Computed values

α-cristobalite SiO$_2$(101) surface with 4.9 single silanol groups per nm², band of the antisymmetric Hf-Cl stretch of Cl bonded to Hf (one mode per cell) at the reacting site before the step O-HfCl3* + H2Se → O-HfCl2(SeH)* + HCl (earlier: HfCl4 binds at O-H and loses Cl as HCl), slab model with a cell area of 1.6 nm² by HSE06-D3(BJ) => mean length of the stretching bonds 2.362 Å
bare ruthenium (0001) substrate, band of the antisymmetric C-H stretch of CH3 bonded to three Ru (2 modes per cell) at the reacting site after the step NMe2* → NMe* + CH3* (earlier: NMe2 is adsorbed alone), slab model with a cell area of 1.0 nm² by r2SCAN+rVV10 (remark: the product may have lower forms) => mean length of the stretching bonds 1.116 Å, Cartesian force constant between the bond's two atoms (along the bond) 24.9 eV/Å²
Si(100)-(2×1):H with one H bonded to each Si of every dimer, band of the C-C stretch of CH bonded to two C (mixed with the bend of CH bonded to two C; the 3rd highest in wavenumber of 3 such; one mode per cell) at the reacting site after the step Si-H* + CoCp2 → Si-C5H5* + CoH(C5H5), slab model with a cell area of 1.2 nm² by r2SCAN+rVV10 (remark: the product may have lower forms) => mean length of the stretching bonds 1.451 Å, Cartesian force constant between the bond's two atoms (along the bond) 23.1 eV/Å², share of the named motion in the band 54 %
bare iridium (111) substrate, band of the symmetric C-H stretch of CH2 bonded to C and Ir (mixed with the antisymmetric C-H stretch of CH3 bonded to C; one mode per cell) at the reacting site after the step ZnEt2 → ZnEt* + Et*, slab model with a cell area of 1.0 nm² by PBEsol (remark: the product may have lower forms) => mean length of the stretching bonds 1.105 Å
bare molybdenum (110) substrate, band of the C-H stretch of CH3 bonded to C (the higher in wavenumber of 2 such; one mode per cell) at the reacting site before the step Et* → CH2=CH2* + H* (earlier: Et is adsorbed alone), slab model with a cell area of 1.1 nm² by PBEsol => mean length of the stretching bonds 1.101 Å
hydroxylated α-Al2O3(1-102), with 4.1 terminal OH and 4.1 bridging OH per nm², band of the Al-O stretch of OH bonded to Al (5 modes per cell), 1.2 nm² cell by r2SCAN+rVV10 => mean length of the stretching bonds 1.789 Å, Cartesian force constant between the bond's two atoms (along the bond) 13.5 eV/Å²
Si$_3$N$_4$ (amorphous, surface NH$_2$: 4.3 nm⁻², surface NH: 4.3 nm⁻²), band of the antisymmetric N-H stretch of hydrogen-bonded NH2 bonded to Si (one mode per cell) at the reacting site before the step N-H* + HfCl4 → N-HfCl3* + HCl, slab model with a cell area of 1.2 nm² by r2SCAN+rVV10 (remark: one small patch, and a learned potential made the glass) => mean length of the stretching bonds 1.007 Å, Cartesian force constant between the bond's two atoms (along the bond) 43.2 eV/Å², hydrogen-bond length from H to N 2.13 Å
Si$_{0.5}$Ge$_{0.5}$(100) with every dimer's Si capped by OH and its Ge by H, the OH groups on alternate sides of the row, band of the Si-O stretch of O bonded to Hf and Si (mixed with the Hf-O stretch of O bonded to Hf and Si; one mode per cell) at the reacting site after the step O-H* + HfCl4 → O-HfCl3* + HCl, slab model with a cell area of 1.2 nm² by rev-vdW-DF2 (remark: one random arrangement of the alloy; the product may have lower forms) => mean length of the stretching bonds 1.685 Å
hydroxylated m-HfO$_2$($\bar{1}$11) surface (OH coverage: 2.3 nm⁻² terminal, 2.3 nm⁻² bridging), band of the Mo-O stretch of O bonded to three Hf and Mo (mixed with the Mo-O stretch of OH bonded to Hf and Mo; Hf-O stretch of O bonded to three Hf and Mo; one mode per cell) at the reacting site after the step O-MoF5* + H2O → O-MoF4(OH)* + HF (earlier: MoF6 binds at O-H and loses F as HF), slab model with a cell area of 1.3 nm² by rev-vdW-DF2 (remark: other bonds also changed, which the equation doesn't show; the product may have lower forms) => mean length of the stretching bonds 2.056 Å